C9H11BrN2O4 (P21) by r2SCAN+rVV10 → m*_DOS (electrons) 7.4 m₀, electron effective density of states (Nc) at 300 K 5e+20 cm^-3, energy of the next conduction band above the lowest one 0.00 eV, effective hole mass 18 m₀, hole density-of-states effective mass 12 m₀, NV (300 K) 1.1e+21 cm^-3
ZrS2 (Fd-3m) by DFT (r2SCAN) → m*_DOS (electrons) 0.57 m₀, electron effective density of states (Nc) at 300 K 1.1e+19 cm^-3, energy of the next conduction band above the lowest one 0.00 eV, effective hole mass 1.0 m₀, hole density-of-states effective mass 2.3 m₀, NV (300 K) 8.9e+19 cm^-3
Na2LiGaI4 (P2/m) by r2SCAN+rVV10 → m*_DOS (electrons) 0.83 m₀, electron effective density of states (Nc) at 300 K 1.9e+19 cm^-3, energy of the next conduction band above the lowest one 0.28 eV, effective hole mass 1.3 m₀, hole density-of-states effective mass 3.3 m₀, NV (300 K) 1.5e+20 cm^-3
SrCuAs2O7 (P21/c) by DFT (r2SCAN) → m*_DOS (electrons) 17 m₀, electron effective density of states (Nc) at 300 K 1.7e+21 cm^-3, CB1–CB2 separation within the CBM spin channel 0.00 eV, effective hole mass 9.0 m₀, hole density-of-states effective mass 8.1 m₀, NV (300 K) 5.8e+20 cm^-3
C3H5N9O3 (P21) by r2SCAN+rVV10 → m*_DOS (electrons) 16 m₀, electron effective density of states (Nc) at 300 K 1.6e+21 cm^-3, energy of the next conduction band above the lowest one 0.00 eV, effective hole mass 32 m₀, hole density-of-states effective mass 25 m₀, NV (300 K) 3.2e+21 cm^-3
Cs3TmAc2Se6 (C2/m) by r2SCAN+rVV10 → m*_DOS (electrons) 1.1 m₀, electron effective density of states (Nc) at 300 K 3.1e+19 cm^-3, energy of the next conduction band above the lowest one 0.35 eV, effective hole mass 1.3 m₀, hole density-of-states effective mass 2.2 m₀, NV (300 K) 8.1e+19 cm^-3
LiSc(CO3)2 (R-3) by DFT (r2SCAN) → m*_DOS (electrons) 3.4 m₀, electron effective density of states (Nc) at 300 K 1.6e+20 cm^-3, energy of the next conduction band above the lowest one 0.42 eV, effective hole mass 2.7 m₀, hole density-of-states effective mass 7.1 m₀, NV (300 K) 4.7e+20 cm^-3
BaZrSe3 (barium zirconium selenide) (Pnma) by r2SCAN+rVV10 → m*_DOS (electrons) 0.90 m₀, electron effective density of states (Nc) at 300 K 2.1e+19 cm^-3, energy of the next conduction band above the lowest one 0.02 eV, effective hole mass 0.61 m₀, hole density-of-states effective mass 0.68 m₀, NV (300 K) 1.4e+19 cm^-3
C14H20BClFeOSn (P-1) by r2SCAN+rVV10 → m*_DOS (electrons) 7.3 m₀, electron effective density of states (Nc) at 300 K 5e+20 cm^-3, energy of the next conduction band above the lowest one 0.00 eV, hole density-of-states effective mass 30 m₀, NV (300 K) 4.1e+21 cm^-3, valence-band separation Ev1 − Ev2 0.00 eV
Cs3Tm3PuS8 (R-3m) by r2SCAN+rVV10 → m*_DOS (electrons) 6.0 m₀, electron effective density of states (Nc) at 300 K 3.7e+20 cm^-3, CB1–CB2 separation within the CBM spin channel 0.09 eV, energy of the opposite-spin conduction band minimum above the CBM 1.15 eV, effective hole mass 1.9 m₀, hole density-of-states effective mass 1.9 m₀
monoclinic cesium tin chloride (P21/c) by r2SCAN+rVV10 → m*_DOS (electrons) 0.93 m₀, electron effective density of states (Nc) at 300 K 2.2e+19 cm^-3, energy of the next conduction band above the lowest one 0.20 eV, effective hole mass 1.1 m₀, hole density-of-states effective mass 3.0 m₀, NV (300 K) 1.3e+20 cm^-3
RaPaO3 (Pnma) by DFT (r2SCAN) → m*_DOS (electrons) 0.36 m₀, electron effective density of states (Nc) at 300 K 5.4e+18 cm^-3, CB1–CB2 separation within the CBM spin channel 0.27 eV, hole density-of-states effective mass 37 m₀, NV (300 K) 5.7e+21 cm^-3, ΔE to next VB (same spin) 0.00 eV
La3NpO6Cl3 (P63/m) by DFT (r2SCAN) → m*_DOS (electrons) 4.4 m₀, electron effective density of states (Nc) at 300 K 2.3e+20 cm^-3, CB1–CB2 separation within the CBM spin channel 0.21 eV, effective hole mass 9.1 m₀, hole density-of-states effective mass 8.2 m₀, NV (300 K) 5.9e+20 cm^-3
Nd4Si2O7Se3 (I41/amd) by DFT (r2SCAN) → m*_DOS (electrons) 4.0 m₀, electron effective density of states (Nc) at 300 K 2e+20 cm^-3, energy of the next conduction band above the lowest one 0.00 eV, effective hole mass 1.1 m₀, hole density-of-states effective mass 1.0 m₀, NV (300 K) 2.6e+19 cm^-3
CaAg2GaF8 (P2/m) by DFT (r2SCAN) → m*_DOS (electrons) 9.8 m₀, electron effective density of states (Nc) at 300 K 7.7e+20 cm^-3, CB1–CB2 separation within the CBM spin channel 2.90 eV, energy of the opposite-spin conduction band minimum above the CBM 2.79 eV, effective hole mass 24 m₀, hole density-of-states effective mass 17 m₀
beta-tellurium trioxide by DFT (r2SCAN) → m*_DOS (electrons) 0.54 m₀, electron effective density of states (Nc) at 300 K 1e+19 cm^-3, energy of the next conduction band above the lowest one 4.98 eV, effective hole mass 3.5 m₀, hole density-of-states effective mass 9.9 m₀, NV (300 K) 7.8e+20 cm^-3